Calculated properties

At the r2SCAN level, a neutral vacant Ba site (VBa) in monoclinic BaSrSiO4 (P2_1/m, monoclinic) (periodic cell with 28 atoms) shows a total spin moment ms of the cell of 2 μ_B and a largest on-site spin moment of 0.464 μ_B.

At the r2SCAN+rVV10 level, a neutral vanadium-on-Te antisite (site 5 of 5) in trigonal Mo2V2S3Te5 (P3m1, trigonal) (36-atom cell, μi = μi(pure element)) (remark: doubtful: it includes the strain energy of another functional's geometry) shows an energy of formation of 1.66 eV.

According to HISS, a (110)-oriented surface of tetragonal NbPt2 (I4/mmm, tetragonal) (4.8 Å thick) has a density of states N(E) averaged over approximately EF ± 0.2 eV of 0.512 states/eV per atom.

At the HSE06 level, the (010) surface of KRuPb2O6 (P21/c) (9.4 Å film) (remark: doubtful: it includes the strain energy of another functional's geometry) shows a γ_surf of 0.12 J/m2.

According to HSE06+BSE, orthorhombic BeZnSe2 (Pmc2_1, orthorhombic) has a n_BSE(589 nm) of 2.705.

According to MS-B86bl, substitutional N on the C site (N_C) in orthorhombic V3SiC (Cmcm, orthorhombic) (1 out of 6) (remark: doubtful: it includes the strain energy of another functional's geometry) has a substitutional energy of -0.94 eV.

At the optPBE-vdW level, N substituting for C in Ca2NiAgC (P4/mmm) (1 in 6) shows a density of states N(E) averaged over approximately EF ± 0.4 eV of 0.422 states/eV per atom.

According to r2SCAN, orthorhombic Ag3PtCu2Al10 (Amm2, orthorhombic) has a density ρ of 6.200 g/cm^3, a mean NN distance of 2.685 Å, an a of 5.593 Å, a cell length b of 5.584 Å, a lattice parameter c of 15.70 Å and a mean separation ⟨d⟩ between silver and its 12 closest neighbors of 2.818 Å.